Calculated properties

HSE06 gives RhRuLa₂Ge₂ (P4̄m2) a theoretical band gap of 0.0 eV.

SevenNet-0 (machine-learned potential) predicts that B20 RuSi has a volume of 13 Å³/atom.

r2SCAN gives Mo₅Ta (P2/m) (+2% uniaxial strain along [100]) (remark: without LO-TO splitting) a maximum zone-center phonon frequency (no LO-TO splitting) of 274 cm-1.

HSE06 predicts that Cu3AlNi2O6 (C2/m) has a maximum local spin moment of 0.934 μB and an energy relative to the composition-weighted average of CuNiO₂ and CuAlO₂ in their R3̄m forms of 0.305 meV per atom.

RPA@r2SCAN gives SrPt5 (P6/mmm) a ΔHf of -0.5 eV per atom.

r2SCAN predicts that AlGaBP₃ (Imm2) has a lattice parameter along the a axis of 3.601 Å, a b-axis lattice constant of 3.619 Å, a lattice constant c of 15.93 Å, a density of 3.206 g/cm³, a mean nearest-neighbor separation of 2.204 Å and an avg. distance from P to its 4 NNs of 2.245 Å.

evGW0@r2SCAN gives half-Heusler TiPtGe (F-43m) (-3% biaxial strain in the (110) plane) a theoretical minimum direct energy gap of 2.165 eV.

r2SCAN predicts that ZnAg3Zr4Bi4 (I4mm) (on the lattice of Mg3ZnZr4Bi4) has a mean nearest-neighbor separation of 3.022 Å and an average distance from the Ag site to its 9 nearest neighbors of 3.082 Å.

HSE06 gives Ag₃Cd₂ (Immm) a lowest zone-centre optic mode frequency (negative when imaginary) of 54.01 cm-1.

PBEsol gives Ni₄AlCa (F4̄3m) (on the lattice of CaMgNi4) a lowest zone-centre optic mode frequency (negative when imaginary) of 120.4 cm-1.

PBEsol predicts that Li2Ga2Se3Te (C2) (+2% biaxial strain in the (010) plane, other dimensions held) has a theoretical band gap of 1.8 eV.

r2SCAN gives Pb3S2Se (Immm) (remark: doubtful) a me* of 0.17 mₑ.

SevenNet-0 (machine-learned potential) predicts that Al₃Au₄ (I4/mmm) (+3.6% shear strain between [110] and [001]) (remark: without LO-TO splitting) has a maximum zone-center phonon frequency (no LO-TO splitting) of 307 cm-1.

PET-OMAD-S (machine-learned potential) gives Nb3W2 (Fmmm) a highest zone-center phonon frequency of the computed cell of 227.7 cm-1.

HSE06 gives NaLiMgSe2 (P3m1) a theoretical band gap of 3.1 eV.

TPSS gives CuPd₂In (Fm3̄m) (remark: doubtful: it includes the strain energy of another functional's geometry) a ΔHf of -0.4 eV per atom.

r2SCAN+D3(BJ)+SOC gives Hg2Zn4S5Se (R3m) (+1% biaxial strain in the (0001) plane) a theoretical band gap of 0.9 eV.

LDA gives WLuO₄ (P2/c) (+1.6% biaxial strain in the (010) plane) a near-Fermi-level density of states (DOS, window half-width ≈ 0.4 eV) of 0.481 states/eV per atom.

HLE16 gives LuBaF₅ (P4/mmm) (remark: doubtful) a directionally averaged hole effective mass (harmonic mean) of 4.690 mₑ.

PET-MAD-S 1.6 (machine-learned potential) gives Bi₂Cd₂Ra (P3̄m1) an elastic constant C44 of 9.06 GPa and a polycrystalline Poisson's ratio ν (Hill average) of 0.333.

RS-DDH predicts that cubic TiSrO₃ (Pm3̄m) has a theoretical minimum direct energy gap of 3.854 eV. In experiments on it, the smallest direct gap is 3.75 eV (cubic perovskite).

PBEsol gives chalcopyrite BeGeP₂ a theoretical band gap of 0.7 eV.

PBEsol predicts that Nb2Co (Fmmm) has a density of 9.013 g/cm³, a mean nearest-neighbor separation of 2.534 Å, a lattice parameter along the a axis of 3.601 Å, a b-axis lattice constant of 4.207 Å, a lattice constant c of 11.91 Å and an average distance from the Co site to its 12 nearest neighbors of 2.687 Å.

PET-MAD-S 1.6 (machine-learned potential) gives ordered ZnS₀.₆₂₅Te₀.₃₇₅ (P3m1) an elastic constant C44 of 24.91 GPa, a polycrystalline Poisson's ratio ν (Hill average) of 0.295, a polycrystalline P-wave velocity of 4.559 km/s, a polycrystalline transverse sound velocity of 2.456 km/s and an elastic Debye temperature θD of 287.9 K.